Calculated properties

MoO2Cl2 on a Si(100)-(2×1) slab whose dimers each hold one NH2 and one H, with all NH2 on the same side of the row, undissociated, 0.85 molecules/nm²
functional: r2SCAN+rVV10
remark: at best metastable, as a reacted form is lower in r2SCAN+rVV10
deformation energy of the surface: 0.31 eV
deformation energy of the adsorbate: 0.96 eV
interaction energy of the deformed adsorbate and surface: -2.50 eV
nonlocal dispersion term of the adsorption energy: -0.35 eV
zero-point energy change on adsorption: 0.02 eV
highest harmonic wavenumber of the adsorbate: 998 cm-1

wurtzite AlN with Mg on 16.7% of the cation sites and Ti on 16.7% of the cation sites, stress-free, one quasi-random Al32Mg8Ti8N48 cell, uniform polarization reversal through the layered hexagonal structure
functional: GGA-PBEsol
remark: not checked against measurements
switching barrier: 68.8 meV per formula unit
energy of the reversed state relative to the start, with the dopants left in place: -1.4 meV per formula unit
spontaneous polarization (half the charge switched along c): 123.2 μC/cm²

H–Lu pair (neutral atoms, isolated), lowest state found, referenced to the free atoms
functional: scalar-relativistic MP2
remark: not checked against measurements
interaction energy (0.7 Å apart): 40.31 eV
interaction energy (0.8 Å apart): 24.12 eV
interaction energy (0.9 Å apart): 14.55 eV
interaction energy (1 Å apart): 8.547 eV
interaction energy (1.1 Å apart): 4.598 eV
interaction energy (1.2 Å apart): 1.906 eV

hydroxylated monoclinic HfO2(-111) surface (2.3 terminal OH/nm², 2.3 bridging OH/nm²), surface O atom (bonded to 3 Hf, and to Zr of the adsorbate; 1.5 Å below the adsorbate-free surface's top heavy atom) beside the adsorbed product of the step O-H* + ZrCl4 → O-ZrCl3* + HCl, coverage 0.76 × 10¹⁴ cm⁻²
functional: r2SCAN ΔSCF on r2SCAN+rVV10 geometries
remark: its lab check passed, but had no case like this; the product may have lower forms
core-level O 1s binding energy (from the vacuum level of the adsorbate-free surface, calibrated to one measured line): 535.10 eV
core-level O 1s binding-energy shift (relative to the substrate's own line): -0.11 eV
initial-state part of the O 1s shift (relative to the substrate's own line): -0.11 eV
final-state (screening) part of the O 1s shift (relative to the substrate's own line): 0.00 eV

one Fe atom on free-standing monolayer 1T-PtSe2 with one Pt vacancy, where it lands from above
functional: r2SCAN+rVV10
remark: the atom pulls one of the sheet's from its place
Bader charge of Fe: 0.91 e
Hirshfeld moment of Fe: 2.23 μB
net spin moment: 2 μB
shortest Fe-Se distance: 2.45 Å

the reaction CCO* → C2* + O* on Mo(321)
functional: rev-vdW-DF2
C-O distance in the transition state (breaking bond): 1.71 Å
magnitude of the transition state's imaginary frequency (rigid slab): 521 cm-1
net Bader charge on the adsorbate in the transition state: -1.99 e
zero-point correction to the forward barrier: -0.04 eV

H_i in a-InGaZnO4 (quench rate 270 K/ps), Ga–H–In bridge in charge state -1, Ga–H 1.72 Å, H–In 1.97 Å, min. H···O separation 2.45 Å
functional: r²SCAN
remark: a learned potential made the glass; this method's wavenumbers just missed their lab check
highest harmonic wavenumber of H: 1574 cm-1
Bader charge of H: -0.49 e

free-standing TiO2(110) thin film (rutile, P42/mnm, 4 cation layers), +2% in-plane biaxial strain, unpassivated
functional: one-shot HSE06 on r2SCAN+rVV10 orbitals and geometries
remark: not checked against measurements; one-shot gaps come out too wide in this compound; the k-mesh can miss a band edge
electron affinity (mean of both faces): 4.08 eV
calculated band gap (counting any surface states): 4.21 eV

Cr–I pair (neutral atoms, isolated), lowest electronic state found, head-on collision, vs. center-of-mass energy
functional: scalar-relativistic Hartree-Fock
remark: not checked against measurements
distance of closest approach (at 1 eV): 2.047 Å
distance of closest approach (at 3 eV): 1.938 Å
distance of closest approach (at 10 eV): 1.718 Å
distance of closest approach (at 30 eV): 1.452 Å
distance of closest approach (at 100 eV): 1.148 Å
distance of closest approach (at 300 eV): 0.878 Å

Te-substitutional Ga in freestanding ML GaTe
functional: HSE
remark: such values missed their lab check
transition level above valence band (+1/0): 0.27 eV
transition level below conduction band (+1/0): 1.91 eV
transition level relative to the vacuum level (+1/0): -5.46 eV
transition level above valence band (0/-1): 1.04 eV
transition level below conduction band (0/-1): 1.14 eV
transition level relative to the vacuum level (0/-1): -4.69 eV

gas-phase reaction Ru(C6H6)(chd) → Ru(chd) + C6H6, chd: 1,3-cyclohexadiene
functional: r2SCAN-D4//PBE0-D3(BJ)
remark: not checked against measurements
reaction enthalpy at 298 K: 307.2 kJ/mol

reaction Ti(N(CH3)2)3Cp(g) + Al(C2H5)3(g) → TiAl(s) + 7 C2H4(g) + 3 HCN(g) + 7/2 H2(g)
functional: rev-vdW-DF2
remark: this method missed its lab check, putting depositions too far uphill
electronic reaction energy: 11.52 eV
reaction free energy with each gas at 1 bar (200 °C): 2.23 eV
reaction free energy with each gas at 1 bar (300 °C): 0.58 eV
reaction free energy with each gas at 1 bar (400 °C): -1.07 eV

Pca2₁ ZrO2 with 6.25% Ge on the cation sites, (111) layer strained biaxially by 0%, random alloy modelled by a single Zr30Ge2O64 SQS, no domain walls, long axis as 1 and polarization direction as 3, fluorite taken as the nonpolar reference
functional: r2SCAN+rVV10
remark: not checked against measurements
piezoelectric constant e33: -1.99 C/m²
piezoelectric constant e31: -2.33 C/m²
piezoelectric constant e32: -2.21 C/m²
piezoelectric constant e15: -0.40 C/m²
piezoelectric constant e24: 0.96 C/m²

non-crystalline SiO2 carrying 4.1 OH per nm² of surface, Cl atom (in a molecule with no bond to the surface; bonded to Si; one of 6 alike) of intact adsorbed Si2Cl6, coverage 0.69 × 10¹⁴ cm⁻²
functional: r2SCAN ΔSCF on r2SCAN+rVV10 geometries
remark: its lab check passed, but had no case like this; one small patch, and a learned potential made the glass; the surface is metastable, as it has a lower form
core-level Cl 2p3/2 binding energy (from the vacuum level of the adsorbate-free surface, calibrated to one measured line): 205.86 eV

trimolybdenum silicide (Pm-3n), jump of one host Mo atom into a neighboring Mo vacancy, hop length 2.99 Å, hop vector (0.5, 0.25, -0.25) in units of the lattice vectors a, b, c
functional: r²SCAN
remark: not checked against measurements
energy barrier: 3.27 eV

reaction of adsorbed NH with adsorbed O to form adsorbed OH and adsorbed N on tungsten (110)
functional: rev-vdW-DF2
remark: not checked against measurements
reaction energy (each species adsorbed separately): 1.07 eV

amorphous Al2O3 with 7.2 OH per nm², reaction O-[C6H15Si]* + MoO2Cl2 → O-MoOCl2(O[C6H15Si])* at a full inhibitor layer of butyl(dimethylamino)dimethylsilane (bound by SiMe2(nBu)(NMe2) + H* → SiC6H15* + C2H7N; 2.7 per nm²), less one molecule per cell,, 1.11 nm² cell, gas at 10 Pa
functional: transition-state theory on rev-vdW-DF2//r2SCAN+rVV10
remark: not checked against measurements; an unconfirmed saddle; one patch of a glass that a learned potential made; the product can fall back, so it assumes a further step that takes 1 s; the reference layer relaxed to a lower form; the slab has a lower form; with estimated vibrations
log10 of the net rate per site in s⁻¹, ignoring competing reactions (250 °C): -5.2
log10 of the net rate per site in s⁻¹, ignoring competing reactions (400 °C): -6.6
log10 of the net rate per site in s⁻¹, ignoring competing reactions (550 °C): -8.0

(10-14) facet of NiCl2, reaction NiBr* + Cl* + HBr(g) → NiBr2* + HCl(g) at a top Ni atom (originally bonded to 5 Cl), A = 1.44 nm² per surface cell
functional: ωB97M-V//r2SCAN+rVV10
remark: not checked against measurements
reaction energy of the ligand's uptake: -0.12 eV

gas-phase protolysis Mo(CH2CHCH2)Cp(CO)2 + HCl → MoCpCl(CO)2 + CH3CHCH2
functional: ωB97M-V//ωB97X-D3(BJ)
remark: this method missed its lab check on transition metals' reaction enthalpies
reaction enthalpy at 298 K: 14.5 kJ/mol
Gibbs energy of reaction at 100 °C and 1 bar: -7.1 kJ/mol
Gibbs energy of reaction at 200 °C and 1 bar: -12.5 kJ/mol
Gibbs energy of reaction at 300 °C and 1 bar: -17.8 kJ/mol
Gibbs energy of reaction at 400 °C and 1 bar: -22.8 kJ/mol

the fourth transition state in the aqueous cleavage of the Si-N bond of SiF3-N(SiH3)2 (a cluster model of silicon nitride) by H2SO4, 3 further explicit waters, etchant at 1 mol/L, its parts already together, associative path; at this point: Si-O forms and H transfer
functional: ωB97M-V/SMD//B3LYP-D4
Si-N Wiberg bond order (bond to the leaving group): 0.47
intrinsic atomic orbital charge on the central Si: 1.97 e
intrinsic atomic orbital charge on the leaving N: -1.09 e
Si-O Wiberg bond order (forming bond): 0.09

(111) face of bare copper, ordered monolayer of the carboxylic acid C7H6O2 (R-COOH → RCOO* + ½ H2, R = phenyl), coverage 4.55 molecules nm⁻², 2 per surface cell
functional: BEEF-vdW on rev-vdW-DF2 geometries
remark: not checked against measurements
reaction energy per molecule (from the uncoated surface and the gas, negative if favourable): -0.72 eV
work function of the uncoated surface: 4.99 eV

zirconium(III) nitride (Fm-3m), Cl trapped at a vacancy of N, Cl coordination: 6 Zr + 12 N
functional: RPBE on rescaled r2SCAN geometries
remark: not checked against measurements; the small cell strains the interstitial, raising its energy
binding energy of interstitial Cl to the vacancy (positive if they attract, without zero-point energy): 5.18 eV
binding energy of interstitial Cl to the vacancy (positive if they attract, with zero-point energy from r2SCAN): 5.19 eV

near-interface Ga dangling bond backed by three N, Al2O3 on Al0.25Ga0.75N(0001), 0.9 Å into the Al0.25Ga0.75N from interface 1, the Ga face, (0001), of Al0.25Ga0.75N against Al2O3, total charge 0, reaction: Ga-H + H2O → Ga-OH + H2
functional: RPBE + transition-state theory with a kT/h prefactor
remark: one path at one site in one model; the products have a lower arrangement; not checked against measurements
log10 of the zero-point-corrected reverse rate per second (at 125 °C): 4.1
log10 of the zero-point-corrected reverse rate per second (at 400 °C): 7.9

B at the (11-23)[1-100] symmetric tilt grain boundary in hcp Ru, at interstitial sites, 3.63 atoms nm⁻² of solute
functional: PBEsol + Landauer transport
remark: the same calculation in r2SCAN missed its lab check on pure metals' clean boundaries; may not be converged
specific resistance added to the clean boundary's: 0.031 fΩ m²
specific resistance: 0.678 fΩ m²
mean electron reflection probability: 54.0 %
Landauer conductance per area: 0.7964 ×10¹⁵ S/m²

the gas-phase dissociative electron attachment e⁻ + CH2FCHF → CH2FCF + H⁻, parent molecule: 1,2-difluoroethyl radical
functional: ωB97M-V//ωB97X-D3(BJ)
remark: not checked against measurements
thermochemical threshold energy at 0 K: 2.99 eV

103° asymmetrical (2 -1 2)/(1 3 -4) grain boundary of RhSi (MnP structure)
functional: PBEsol + Landauer transport
remark: the same calculation in r2SCAN missed its lab check on pure metals' clean boundaries; may not be converged
specific resistance: 5.32 fΩ m²
mean electron reflection probability (incident from the (2 -1 2) grain): 57.9 %
mean electron reflection probability (incident from the (1 3 -4) grain): 67.9 %
Landauer conductance per area: 0.1182 ×10¹⁵ S/m²

amorphous In-Ga-Zn-O (In:Ga:Zn = 3:2:1), Ga atom (bonded to 4 O; 2.88 Å from the defect) at an O vacancy holding two H (charge +2; as one H on metal and a hydroxyl; the missing O was bonded to 2 In and 1 Zn; nearest metals In at 1.9 Å, Zn at 2.3 Å, In at 2.6 Å, Ga at 2.9 Å and Ga at 3.3 Å)
functional: HSE06 on r2SCAN geometries
remark: such values missed their lab check; a learned potential made the glass
quadrupole coupling C_Q of ⁷¹Ga: -14.8 MHz

isolated Ni atom on unsupported graphene with a 21.8° tilt GB made up of five- and seven-membered rings, where the atom settles on the sheet
functional: r2SCAN+rVV10
remark: this method missed its lab check
distance from the sheet's mid-plane: 1.32 Å

HfCuGa (P63/mmc), r2SCAN structure
functional: PBEsol + Boltzmann transport with a constant mean free path
remark: the same calculation in r2SCAN missed its lab check; the lattice has imaginary phonons at 295 K in one or more functionals
apparent carrier density from the size of the mean Hall coefficient at 295 K: 3.02 ×10²² cm⁻³
Hall mobility at 295 K per nm of mean free path: 2.02 cm²/(V s)

Al on In's site with added H near the interface of amorphous HfO2 on amorphous In3GaZn2O8, 3.3 Å into the amorphous In3GaZn2O8 from interface 1
functional: HISS
remark: one site in one model; not checked against measurements
binding energy (positive if bound) relative to a free H atom (charge +1 before and after): 4.87 eV
binding energy (positive if bound) relative to a free H atom (Fermi level at mid-gap of amorphous In3GaZn2O8): 3.83 eV
binding energy (positive if bound) relative to a free H atom (Fermi level at the CBM of amorphous In3GaZn2O8): 2.23 eV

2H-MoTe2:Nb (P63/mmc, [Nb] = 4.1×10²⁰ cm⁻³, 3.12% of Mo sites), layered bulk crystal, periodic neutral dopants, pristine r2SCAN+rVV10 cell, no SOC
functional: r2SCAN on r2SCAN+rVV10 geometries
remark: not checked against measurements
energy of the conduction valley at K relative to the band edge (undoped host): 0.139 eV
change on doping in the energy of the conduction valley at K relative to the band edge: 0.006 eV
depth of the valence valley at K below the valence band edge (undoped host): 0.071 eV
change on doping in the depth of the valence valley at K below the valence band edge: -0.025 eV

CHCC* on Si-terminated NbSi2(10-12)
functional: optB88-vdW//rev-vdW-DF2
remark: the same calculation in rev-vdW-DF2 missed its lab check; the surface itself rearranges
formation energy (against CH4(g) and H2(g)): 3.51 eV